Hg2PCl [R3m], on the lattice of Hg2AsCl | GGA-PBE | avg. NN distance r$_{NN}$: 2.617 Å | P-site bond length averaged over the 4 nearest neighbours: 2.587 Å
GaGe2SbS5, sheet | r²SCAN | avg. NN distance r$_{NN}$: 2.594 Å | distance between the outermost atomic planes: 12.33 Å | lattice parameter a: 3.752 Å | Ga-site bond length averaged over the 6 nearest neighbours: 2.576 Å
ordered Ga$_{0.75}$Al$_{0.25}$As [Amm2], [100]–[010] shear strain: +2.25% | GGA-PBEsol | avg. NN distance r$_{NN}$: 2.461 Å | shortest As nearest-neighbour distance: 2.457 Å | longest As bond length in the first coordination shell: 2.466 Å
NbO2 [P42/mnm], on the lattice of VO2 | GGA-PBEsol | avg. NN distance r$_{NN}$: 1.870 Å | Nb-site bond length averaged over the 6 nearest neighbours: 1.916 Å
Sc$_{2}$AlBiO$_{6}$ [R3], with the lattice vectors of Sc$_{2}$TiBiO$_{6}$ | GGA-PBEsol | avg. NN distance r$_{NN}$: 2.034 Å | Al-site bond length averaged over the 6 nearest neighbours: 1.987 Å
NiSb [P6$_{3}$/mmc], with the lattice vectors of PdSb | GGA-PBEsol | avg. NN distance r$_{NN}$: 2.739 Å | Ni-site bond length averaged over the 8 nearest neighbours: 2.751 Å
RuNiSnSi [Pmn21], +2.4% biaxial strain in the (100) plane, other dimensions held | GGA-PBE | avg. NN distance r$_{NN}$: 2.436 Å | shortest Ru nearest-neighbour distance: 2.385 Å | longest Ru bond length in the first coordination shell: 2.435 Å
Sn$_{4}$SSe$_{2}$Te [Pm], with the lattice vectors of Ge$_{4}$SSe$_{2}$Te | rev-vdW-DF2 | avg. NN distance r$_{NN}$: 2.710 Å | avg. 1NN shell distance (Sn site): 2.719 Å